With r²SCAN, we obtain for Pd2AlCu (Pmmm, No. 47) (3:3 superlattice) an electronic DOS in a window of about ±0.4 eV centered on the Fermi energy of 0.265 states/eV per atom.

With r²SCAN, we obtain for Ti4Fe2IrRh (P4/nmm, No. 129) (2:2 superlattice) an electronic DOS in a window of about ±0.4 eV centered on the Fermi energy of 0.576 states/eV per atom, a DOS spin polarization near E_F of 37.52 % and a maximum site-projected spin moment of 1.755 μB.

With GGA-PBEsol, we obtain for WV2Re2Al (Pm, No. 6) (2:2 superlattice) an electronic DOS in a window of about ±0.4 eV centered on the Fermi energy of 0.610 states/eV per atom.

Calculations on Pt10SnPb (Pmma, No. 51) (2:2 superlattice) with GGA-PBEsol yield an electronic DOS in a window of about ±0.4 eV centered on the Fermi energy of 0.846 states/eV per atom.

With SCAN, we obtain for niobium monocarbide (P-6m2, No. 187) an electronic DOS in a window of about ±0.4 eV centered on the Fermi energy of 0.727 states/eV per atom.

Calculations on FrCdAs (P-6m2, No. 187) with r²SCAN yield an electronic DOS in a window of about ±0.4 eV centered on the Fermi energy of 0.082 states/eV per atom, a Voigt–Reuss–Hill shear modulus of 16.15 GPa, a Hill Young's modulus E_H of 40.48 GPa, a stiffness matrix element C11 of 68.79 GPa, a stiffness matrix element C12 of 27.47 GPa and a stiffness matrix element C13 of 7.84 GPa.

With OFR2, we obtain for UAsS (P4/nmm, No. 129) an electronic DOS in a window of about ±0.4 eV centered on the Fermi energy of 1.236 states/eV per atom, a DOS spin polarization near E_F of 73.41 % and a maximum site-projected spin moment of 2.178 μB. Experiment gives it an ordered moment of 1.14 μB (for U, neutron diffraction).

With r2SCAN+rVV10, we obtain for BaAgS2 (Cmcm, No. 63) an electronic DOS in a window of about ±0.4 eV centered on the Fermi energy of 0.371 states/eV per atom.